Calculated properties

At the PET-MAD-S 1.6 (machine-learned potential) level, a neutral B-on-C antisite in CaTiB4C4 [P4/m] (40-atom cell, from the pure elements) shows a formation energy E_f of 0.7 eV. According to DFT-r2SCAN, a neutral Li-on-Hg antisite in CsCl-type LiHg [Pm-3m] (32-atom cell, Hg-rich) (remark: doubtful: it includes the strain energy of another functional's geometry) has a formation energy E_f of 1.1 eV. According to DFT-r2SCAN, a neutral N vacancy in TiVCN [P4/mmm] (32-atom cell, from the pure elements) has a formation energy E_f of 2.7 eV. At the DFT-PBEsol level, a neutral Mg vacancy (site 2 of 3) in Mg5ZnS6 [Cmmm] (24-atom cell, from the pure elements) shows a formation energy E_f of 5.3 eV. At the TPSS level, a neutral tin-site vacancy (next to 4 Al, 1 Ga and 4 Mn) in AlGaMn2Sn2 [P4mm, tetragonal] (24-atom supercell, elemental reference states) (remark: doubtful: it includes the strain energy of another functional's geometry) shows a formation energy E_f of 2.5 eV. According to optB88-vdW, a neutral native hafnium interstitial in HfO4Zr [Pc, monoclinic] (24-atom supercell, elemental reference states) (remark: doubtful: it includes the strain energy of another functional's geometry) has a formation energy E_f of 4.5 eV. According to DFT (LDA), neutral antisite gallium on the indium sublattice in CuPt-ordered GaInP2 (28-atom supercell, elemental reference states) (remark: doubtful: it includes the strain energy of another functional's geometry) has a formation energy E_f of -0.4 eV. At the PBE+D3 level, neutral antisite gallium on the tellurium sublattice (site 2 of 2) in GaIn5Se4Te2 [P3m1, trigonal] (36-atom supercell, elemental reference states) (remark: doubtful: it includes the strain energy of another functional's geometry) shows a formation energy E_f of 1.7 eV. At the DFT-PBE level, a neutral nitrogen-site vacancy (site 3 of 3) in CHf3N5Zr3 [P2/m, monoclinic] (24-atom supercell, elemental reference states) (remark: doubtful: it includes the strain energy of another functional's geometry) shows a formation energy E_f of 3.1 eV. According to DFT-PBEsol, a neutral mercury-site vacancy in HgP4 [P2_1/c, monoclinic] (P-rich limit, 40-atom supercell) has a formation energy E_f of 1.4 eV. According to DFT-PBEsol, a neutral hafnium-site vacancy (site 2 of 2) in C5Hf6 [C2/m, monoclinic] (C-rich limit, 33-atom supercell) has a formation energy E_f of 5.6 eV. According to PET-OMat-S (machine-learned potential), a neutral nitrogen-site vacancy in CNZr2 [P4/mmm, tetragonal] (32-atom supercell, elemental reference states) has a formation energy E_f of 3.5 eV. At the DFT (LDA) level, neutral interstitial hydrogen in tetragonal rutile O2Sn (Sn-rich limit, 24-atom supercell) (remark: doubtful: it includes the strain energy of another functional's geometry) shows a formation energy E_f of -0.1 eV. According to DFT-PBEsol, a neutral native silicon interstitial in Ge3N8Si3 [R3, rhombohedral] (28-atom supercell, elemental reference states) (remark: doubtful) has a formation energy E_f of 6.4 eV. At the DFT-PBE level, a neutral sulfur-site vacancy in a sheet of S2W (W-rich limit, 36-atom supercell) shows a formation energy E_f of 1.6 eV. At the PET-OMat-S+D3(BJ) (machine-learned potential) level, a neutral indium-site vacancy in InN4Sc2Y [I-4m2, tetragonal] (32-atom supercell, elemental reference states) shows a formation energy E_f of 4.5 eV.